HSE predicts that a Cd substitutional on Cu in Cu2ZnSnS4 [I-42m] (1 of 10 replaced) has a calculated widest gap near the Fermi level of 0.937 eV and a calculated gap between filled and empty levels of 0.000 eV.

HSE predicts that Lu2ScAlO6 [C2/m] has a calculated widest gap near the Fermi level of 5.542 eV and a calculated gap between filled and empty levels of 5.542 eV.

HSE gives a Te substitutional on Br in Li5NBr2 [Immm] (1 of 8 replaced) a calculated widest gap near the Fermi level of 2.474 eV, a calculated gap between filled and empty levels of 0.193 eV, a net spin moment of the cell of 1 μB and a largest spin moment on one atom of 0.295 μB.

r2SCAN+rVV10 predicts that Fe-langasite Sr3Fe3Si2NbO14 (remark: not the ground state) has a calculated widest gap near the Fermi level of 1.786 eV and a calculated gap between filled and empty levels of 1.786 eV.

HSE predicts that YSc4In2N7 [C2/m] has a calculated widest gap near the Fermi level of 1.937 eV and a calculated gap between filled and empty levels of 1.937 eV.

DD-r2SCANH predicts that B5SbAs4 [R3m] has a calculated widest gap near the Fermi level of 1.294 eV and a calculated gap between filled and empty levels of 1.294 eV.

HSE predicts that CdHgTe2 [P3121] has a calculated widest gap near the Fermi level of 1.449 eV and a calculated gap between filled and empty levels of 1.449 eV.

DD-PBE0 gives a neutral O vacancy (site 4 of 4) in MgZn7O8 [C2] (32-atom cell) a calculated widest gap near the Fermi level of 3.263 eV and a calculated gap between filled and empty levels of 3.263 eV.